First-principles data

Crystal, Symmetry, Method, ε∞ (r2SCAN)
tetragonal MgBeSi2P4, "I-4, No. 82", r2SCAN, 8.33
thortveitite-type In2Si2O7, -, r2SCAN, 3.22
orthorhombic Ba2ZrO4, "Pbam, No. 55", r2SCAN, 4.12
Ba2ZnN2, I4/mmm, r2SCAN, 6.36